{"compound": "near-interface oxygen vacancy in a-Al2O3/a-SiO2", "system": "2-coordinated site (all Si) in amorphous SiO2, 3.0 Å away from interface 2", "method": "DFT (r2SCAN)", "remark": "one site in one model; a metastable level in HSE06; not converged with the cell's size; the same calculation in HSE06 missed its lab check", "transition level above valence band of amorphous Al2O3 (+2/+1) [eV]": 1.44}